Q: What does DFT (PBEsol) give for ScN (Fm-3m) (in shear on (111) along [11-2], other stresses relaxed)?
A: The true stress in shear at 1.4% strain is 2.31 GPa, the true stress in shear at 3.5% strain is 5.81 GPa and the true stress in shear at 7% strain is 11.6 GPa.

Task: estimate the DFT (PBEsol) result for Mo2C (Pbcn) (ζ-Fe2N-type structure, axes a < c < b, in shear on (010) along [100], other stresses relaxed).
Answer: true stress in shear at 1.4% strain 2.78 GPa, true stress in shear at 3.5% strain 6.89 GPa, true stress in shear at 7% strain 13.4 GPa, true stress in shear at 10.5% strain 19.0 GPa and true stress in shear at 14% strain 23.5 GPa

Q: What does r2SCAN meta-GGA give for ruthenium (Fm-3m, cubic) (under (111)[-1-12] shear, all other stress components relaxed) (remark: past the first instability in r2SCAN)?
A: The true stress in shear at 10.5% strain is 17.5 GPa, the true stress in shear at 14% strain is 23.1 GPa, the true stress in shear at 17.5% strain is 27.9 GPa, the true stress in shear at 21% strain is 31.3 GPa, the true stress in shear at 24.5% strain is 32.7 GPa and the true stress in shear at 26.2% strain is 32.4 GPa.

Task: estimate the RPBE result for SiC (P63mc) (6H polytype, in shear on (0001) along [1-100], other stresses relaxed).
Answer: true stress in shear at 21% strain 26.5 GPa, true stress in shear at 24.5% strain 28.3 GPa and true stress in shear at 26.2% strain 28.4 GPa

Task: estimate the DFT (PBEsol) result for indium phosphide (P6_3mc, hexagonal) (wurtzite, (10-10)[-12-10] shear, all other stress components relaxed).
Answer: true stress in shear at 21% strain 4.92 GPa, true stress in shear at 24.5% strain 5.10 GPa, true stress in shear at 28% strain 5.05 GPa and true stress in shear at 31.5% strain 4.68 GPa

Task: estimate the r2SCAN meta-GGA result for ruthenium dioxide (P4_2/mnm, tetragonal) (rutile-type lattice, shear plane (110), shear direction [001], with relaxation of all other stresses) (remark: run without spin, though a magnetic state lies lower at the highest stress).
Answer: true stress in shear at 1.4% strain 1.72 GPa, true stress in shear at 3.5% strain 4.31 GPa, true stress in shear at 7% strain 8.58 GPa, true stress in shear at 10.5% strain 12.8 GPa, true stress in shear at 14% strain 16.9 GPa and true stress in shear at 17.5% strain 20.8 GPa

Task: estimate the DFT (PBEsol) result for NiAl (Pm-3m) (in shear on (110) along [1-10], other stresses relaxed).
Answer: true stress in shear at 1.4% strain 0.55 GPa, true stress in shear at 3.5% strain 1.34 GPa, true stress in shear at 7% strain 2.54 GPa, true stress in shear at 10.5% strain 3.59 GPa, true stress in shear at 14% strain 4.56 GPa and true stress in shear at 17.5% strain 5.48 GPa

Q: What does r2SCAN meta-GGA give for titanium aluminide (P4/mmm, tetragonal) (CuAu-type (L1₀), relaxed shear in the (111)[11-2] slip system) (remark: run without spin, though a magnetic state lies lower at the highest stress)?
A: The true stress in shear at 1.4% strain is 0.80 GPa, the true stress in shear at 3.5% strain is 1.89 GPa, the true stress in shear at 7% strain is 3.22 GPa and the true stress in shear at 10.5% strain is 4.20 GPa.